manganese selenide (Pmm2, #25) | HISS | calculated widest gap near the Fermi level 2.848 eV | calculated gap between filled and empty levels 2.848 eV | largest spin moment on one atom 4.555 μB; vs lab value: MnSe (NaCl type, Fm-3m): band gap 2.5 eV